Crystal	Symmetry	experimental value	Functional	Remark	Bulk modulus [GPa]
RuPd3GeSi3	R3	-	MACE-MPA-0 (machine-learned potential)	-	103
Mg8SeTe7	Pmm2	-	PET-OMat-S+D3(BJ) (machine-learned potential)	-	38
rock-salt strontium monoxide	Fm-3m	bulk modulus = 88 GPa (ultrasonics)	AM05	doubtful	89
ZrSi3	Pm-3m	-	PBEsol	-	123